Calculated properties

Compound; Symmetry; Case; Method; Work function φ [eV]
tetragonal CuAu2Ta(110) surface; P4mm, #99; 6.1 Å film; r2SCAN; 4.61